Formula, Symmetry, Case, Functional, Remark, Result
Mo3B4, No. 71, -, LAK, doubtful: it includes the strain energy of another functional's geometry, ΔEf -0.4 eV/atom
Al3Ni12Hf, No. 123, "Ag_{Ni} center (site 3 of 5), 2.08% Ag doping", r2SCAN, -, average DOS within approximately ±0.4 eV of the Fermi level 0.590 states/eV per atom; spin polarization around the Fermi energy -41.60 %; net spin magnetic moment per cell 9.001 μB; highest spin moment of any atom 0.400 μB